Calculated properties

a bilayer of GaSe-type Ga2SSe (Se-Ga-Ga-S from the bottom) on SnS2 in AbC CaaC stacking, sites lettered from the bottom, anions in capitals, strained to a common lattice by rev-vdW-DF2 (remark: not checked against measurements; sensitive to the choice of valence shells) → energy relative to AbC AbbA stacking 73.58 meV per unit cell, d_int (distance between the layers' facing atomic planes) 3.765 Å